Compound	Space group	Case	Functional	Cleavage energy [J m⁻²]
HfZrSe2Te2	Pm	sheet, 1 layer	PBE+D3(BJ)	0.47
PbBr₂	Pnma	2D slab, N = 2 layers	LDA	0.12